DFT results

r2SCAN+rVV10 gives UBrCl<sub>2</sub> (space group Cmcm, orthorhombic) an electron mass parallel to the b-axis of 1.0 m0, an electron mass parallel to the a-axis of 1.1 m0 and an effective mass of electrons along the crystallographic c axis of 1.4 m0.

DFT-r2SCAN predicts that Ca<sub>8</sub>Mg<sub>2</sub>Ir (space group C2/m, monoclinic) has a computed band gap of 0.00 eV.

r2SCAN+U gives Rb<sub>2</sub>MnP<sub>4</sub>O<sub>12</sub> (space group P2<sub>1</sub>/c, monoclinic) a number of electrons in occupied 2p states per O atom of 5.0 and a DOS-weighted average of E − E<sub>VBM</sub> over occupied O 2p states of -3.98 eV.

r2SCAN shifted to the HSE06 gap predicts that Ra<sub>4</sub>NpN<sub>5</sub> (space group I4, tetragonal) has an ordinary refractive index at 589 nm of 2.96 and a n<sub>c</sub>(589 nm) of 2.68.

DFT-r2SCAN predicts that Li4TlSbO6 (space group C2/m) has a volume per atom of 10.2 Å3/atom.

DFT-r2SCAN predicts that Ti<sub>5</sub>B<sub>2</sub>P (space group I4/mcm, tetragonal) has an average QTAIM charge of Ti of 1.17 e, an average QTAIM charge of B of -1.80 e and an average QTAIM charge of P of -2.22 e.

r2SCAN shifted to the HSE06 gap predicts that potassium metasilicate (space group P2<sub>1</sub>/c, monoclinic) has an E<sub>onset</sub> (direct absorption, α = 1/μm) of 6.30 eV, a computed absorption edge offset above E<sub>g</sub> of 0.75 eV, an E<sub>onset</sub> (direct absorption, α = 10/μm) of 7.40 eV, an α<sub>dir</sub>(589 nm) of 0.00 per μm and an ideal solar conversion efficiency of a 0.5 micron thick PV cell without phonon-assisted absorption of 0.0 %.

r2SCAN+rVV10 gives In2SnSe4 (space group P-42m) an energy above the ground-state hull of 133 meV/atom, an energy of cohesion of 3.28 eV atom⁻¹, a crystal density of 4.86 g/cc and a formation energy with SOC of -0.482 eV atom⁻¹.